When HfCl4 adsorbed on a full inhibitor layer of bis(dimethylamino)dimethylsilane (bound by SiMe2(NMe2)2 → SiC6H17N2* + ½ H2; 0.7 per nm²) on clean Co(0001) (in-plane cell area 1.47 nm², pressure of the gas 10 Pa) is calculated with transition-state theory on optB88-vdW//r2SCAN+rVV10 (remark: not checked against measurements; with estimated vibrations), the log10 of the equilibrium fractional coverage by the intact molecule at 250 °C, ignoring reactions is 0.0.
When MoCl5 adsorbed on a full inhibitor layer of dichlorodimethylsilane (bound by SiMe2Cl2 + H* → SiC2H6Cl* + HCl; 2.8 per nm²) on amorphous SiO₂ with 4.1 OH per 100 Å² of surface (in-plane cell area 1.45 nm², pressure of the gas 10 Pa) is calculated with transition-state theory on rev-vdW-DF2//r2SCAN+rVV10 (remark: not checked against measurements; one patch of a glass that a learned potential made; the slab has a lower form; with estimated vibrations), the log10 of the equilibrium fractional coverage by the intact molecule at 400 °C, ignoring reactions is -10.1.
We ran transition-state theory on r2SCAN+rVV10 on MoCl5 adsorbed on a full inhibitor layer of dichlorodimethylsilane (bound by SiMe2Cl2 + H* → SiC2H6Cl* + HCl; 3.6 per nm²) on amorphous Al₂O₃ with 7.2 OH per 100 Å² of surface (in-plane cell area 1.11 nm², pressure of the gas 10 Pa) (remark: not checked against measurements; one patch of a glass that a learned potential made; the slab has a lower form; with estimated vibrations) and found that its log10 of the equilibrium fractional coverage by the intact molecule at 400 °C, ignoring reactions is -9.7.
When (cyclopentadienyl)tris(dimethylamido)hafnium adsorbed on a full inhibitor layer of acetic acid (bound by AcOH → C2H3O2* + ½ H2; 7.6 per nm²) on clean Ru(0001) (in-plane cell area 1.57 nm², pressure of the gas 10 Pa) is calculated with transition-state theory on optB88-vdW//r2SCAN+rVV10 (remark: not checked against measurements; with estimated vibrations), the log10 of the equilibrium fractional coverage by the intact molecule at 250 °C, ignoring reactions is -8.7.
We ran transition-state theory on rev-vdW-DF2//r2SCAN+rVV10 on tetrakis(dimethylamido)hafnium adsorbed on a full inhibitor layer of butanethiol (bound by BuSH + OH* → C4H9S* + H2O; 3.0 per nm²) on hydroxylated m-ZrO₂(1̄11) surface (4.5 bridging OH/nm²) (in-plane cell area 1.33 nm², pressure of the gas 10 Pa) (remark: not checked against measurements; with estimated vibrations) and found that its log10 of the equilibrium fractional coverage by the intact molecule at 250 °C, ignoring reactions is -7.6.
When tricarbonyl(trimethylenemethane)ruthenium adsorbed on a full inhibitor layer of CF3COOH (bound by CF3COOH → C2O2F3* + ½ H2; 5.6 per nm²) on bare TiN(100) (1.78 nm² cell, gas at 10 Pa) is calculated with transition-state theory on optB88-vdW//r2SCAN+rVV10 (remark: not checked against measurements; its electronic state is in doubt; with estimated vibrations), the log10 of the equilibrium fractional coverage by the intact molecule at 250 °C, ignoring reactions is -10.9.
When tetrakis(dimethylamido)hafnium adsorbed on Mo(110), with half a layer of O in threefold hollows (2×1) (1.12 nm² cell, gas at 10 Pa) is calculated with transition-state theory on rev-vdW-DF2//r2SCAN+rVV10 (remark: not checked against measurements; the adsorbed molecule has a nearly broken bond), the log10 of the equilibrium fractional coverage by the intact molecule at 250 °C, ignoring reactions is 0.0.
When MoOCl4 adsorbed on a full inhibitor layer of aniline (bound by aniline → C6H6N* + ½ H2; 2.0 per nm²), less one molecule per cell, on clean W(110) (in-plane cell area 1.48 nm², pressure of the gas 10 Pa) is calculated with transition-state theory on rev-vdW-DF2//r2SCAN+rVV10 (remark: not checked against measurements; with estimated vibrations), the log10 of the equilibrium fractional coverage by the intact molecule at 400 °C, ignoring reactions is 0.0.
When HfI4 adsorbed on amorphous Si3N4 with 4.3 NH2 and 4.3 NH per nm² (1.16 nm² cell, gas at 10 Pa) is calculated with transition-state theory on r2SCAN+rVV10 (remark: not checked against measurements; includes a surface proton's move; one patch of a glass that a learned potential made; the slab has a lower form), the log10 of the equilibrium fractional coverage by the intact molecule at 250 °C, ignoring reactions is 0.0.
When MoCl5 adsorbed on Si(100) (2×1) reconstructed surface with every dimer atom capped by one H (in-plane cell area 1.18 nm², pressure of the gas 10 Pa) is calculated with transition-state theory on r2SCAN+rVV10 (remark: not checked against measurements), the log10 of the equilibrium fractional coverage by the intact molecule at 250 °C, ignoring reactions is -6.2.
When bis(ethylcyclopentadienyl)ruthenium adsorbed on a full inhibitor layer of hexafluoroacetylacetone (enol) (bound by Hhfac → C5HO2F6* + ½ H2; 2.7 per nm²) on clean Cu(111) (in-plane cell area 1.48 nm², pressure of the gas 10 Pa) is calculated with transition-state theory on r2SCAN+rVV10 (remark: not checked against measurements; the inhibitors move aside, over an unknown barrier; with estimated vibrations), the log10 of the equilibrium fractional coverage by the intact molecule at 250 °C, ignoring reactions is -8.5.
We ran transition-state theory on optB88-vdW//r2SCAN+rVV10 on (1-ethyl-1,4-cyclohexadiene)(ethylbenzene)ruthenium adsorbed on amorphous TiO₂ with 4.1 OH per 100 Å² of surface (in-plane cell area 1.46 nm², pressure of the gas 10 Pa) (remark: not checked against measurements; crowded by its periodic images; one patch of a glass that a learned potential made) and found that its log10 of the equilibrium fractional coverage by the intact molecule at 250 °C, ignoring reactions is -0.2.